Simulation summary

We ran hybrid DFT (HSE06) on ScYAl₂O₆ in Imm2 and found that its computed E_g (direct) is 5.629 eV. When ordered Zr₀.₂₅Ti₀.₇₅O₂ in P2 is calculated with DFT (PBEsol), the computed E_g (direct) is 2.792 eV. When GaBP₂ in R3m ((0001) in-plane biaxial strain of +2%) is calculated with GW (G₀W₀@PBE), the computed E_g (direct) is 1.729 eV. When silver(I) metaphosphate (AgPO₃) in R3m is calculated with GW (G₀W₀@PBE), the computed E_g (direct) is 3.832 eV. We ran HSE06@PBE on Cs₃As₅O₉ in P31m and found that its computed E_g (direct) is 4.346 eV. As measured, SiC (3C, F-43m) has a smallest direct gap of 5.8 eV (X5v-X1c critical point transition, assigned with band calculation, reflectivity). We ran MS2 on carborundum (SiC) in P3m1 and found that its computed E_g (direct) is 2.555 eV. We ran DFT (PBE) on InCu₇O₄ in C2/m and found that its computed E_g (direct) is 0.668 eV. In the lab, unstrained Al2O3 (α, R-3c) shows a band gap of 8.7 eV (single crystal). When theta-aluminium oxide (+4.5% [010] uniaxial strain) is calculated with PBE0@PBE, the computed E_g (direct) is 6.915 eV. When Li₂Ga₂Se₃S in Cm ((001) in-plane biaxial strain of +2%) is calculated with DFT (PBEsol) (remark: doubtful: the gap is so narrow that the bands may be crossed or inverted), the computed E_g (direct) is 0.022 eV. Experiment gives unstrained InP (F-43m) a band gap of 1.35 eV (300 K). When zinc-blende InP in F-43m (+3% biaxial strain in the (001) plane) is calculated with DFT (PBE), the computed E_g (direct) is 0.362 eV. We ran DFT-LDA on ordered Mo₀.₇₅W₀.₂₅Se₂ in Pmm2 ((010) in-plane biaxial strain of +0.75%) and found that its computed E_g (direct) is 1.057 eV. Experiment gives unstrained HgGa2S4 (thiogallate, I-4) a smallest direct gap of 2.84 eV (300 K, optical). We ran HSE06@PBE on defect chalcopyrite mercury gallium sulfide (+1.5% biaxial (001) strain at constant perpendicular cell length) and found that its computed E_g (direct) is 2.609 eV.